Formula	Symmetry	Method	Result
Hf3TiAl8	R3m	r²SCAN	number of 5d electrons per hafnium atom in filled states 3.2; Hf 5d-band center vs. EF (occupied states) -2.03 eV; number of 3d electrons per titanium atom in filled states 2.9; Ti 3d-band center vs. EF (occupied states) -1.32 eV; number of 3p electrons per aluminum atom in filled states 2.3; Al 3p-band center vs. EF (occupied states) -4.08 eV
Ca3Ga2N4	#12	r²SCAN	number of 4s electrons per gallium atom in filled states 0.8; barycentre of the filled part of the Ga 4s band referenced to the valence band edge Ev -7.41 eV; number of 4p electrons per gallium atom in filled states 1.0; barycentre of the filled part of the Ga 4p band referenced to the valence band edge Ev -3.06 eV; number of 2p electrons per nitrogen atom in filled states 4.5; barycentre of the filled part of the N 2p band referenced to the valence band edge Ev -2.00 eV
Y4BiN3	#194	r²SCAN	number of 2p electrons per nitrogen atom in filled states 4.1; N 2p-band center vs. EF (occupied states) -3.78 eV
V2Ni9As	#123	r²SCAN	number of 3d electrons per vanadium atom in filled states 3.9; V 3d-band center vs. EF (occupied states) -2.98 eV; number of 3d electrons per nickel atom in filled states 8.8; Ni 3d-band center vs. EF (occupied states) -2.45 eV; number of 4s electrons per arsenic atom in filled states 1.7; As 4s-band center vs. EF (occupied states) -12.69 eV
CaInF3	#160	r²SCAN	number of 5s electrons per indium atom in filled states 1.7; barycentre of the filled part of the In 5s band referenced to the valence band edge Ev -1.49 eV; number of 5p electrons per indium atom in filled states 0.6; barycentre of the filled part of the In 5p band referenced to the valence band edge Ev -2.93 eV; number of 2p electrons per fluorine atom in filled states 5.7; barycentre of the filled part of the F 2p band referenced to the valence band edge Ev -4.03 eV
Sn2SeCl2	#166	r²SCAN+rVV10	number of 5s electrons per tin atom in filled states 1.9; barycentre of the filled part of the Sn 5s band referenced to the valence band edge Ev -5.43 eV; number of 5p electrons per tin atom in filled states 1.5; number of 4p electrons per selenium atom in filled states 4.6; barycentre of the filled part of the Se 4p band referenced to the valence band edge Ev -2.67 eV; number of 3p electrons per chlorine atom in filled states 5.4
Sc6CSe2	#14	r²SCAN	number of 3d electrons per scandium atom in filled states 1.9; Sc 3d-band center vs. EF (occupied states) -1.74 eV; number of 2p electrons per carbon atom in filled states 3.5; C 2p-band center vs. EF (occupied states) -2.72 eV; number of 4p electrons per selenium atom in filled states 4.6; Se 4p-band center vs. EF (occupied states) -5.30 eV
Pd4CuGaAs	P4/mmm	r²SCAN	number of 4p electrons per gallium atom in filled states 2.2; Ga 4p-band center vs. EF (occupied states) -4.33 eV; number of 4s electrons per arsenic atom in filled states 1.6; As 4s-band center vs. EF (occupied states) -12.33 eV; number of 4p electrons per arsenic atom in filled states 3.5; As 4p-band center vs. EF (occupied states) -4.92 eV